Calculated properties

* reaction Ru(CO)5(g) + 5/2 O2(g) → Ru(s) + 5 CO2(g): ωB97M(2) with measured sublimation enthalpies (remark: the same calculation in ωB97M-V missed its lab check) ΔH_rxn(298 K) -12.22 eV
* the reaction Co(tmeda)Cl2(g) + 3 SiH2Cl2(g) → CoSi2(s) + tmeda(g) + SiCl2(g) + 6 HCl(g), tmeda: tetramethylethylenediamine: ωB97M(2) with measured sublimation enthalpies and rev-vdW-DF2's formation energy of the solid (remark: the same calculation in ωB97M-V missed its lab check) ΔH_rxn(298 K) 4.43 eV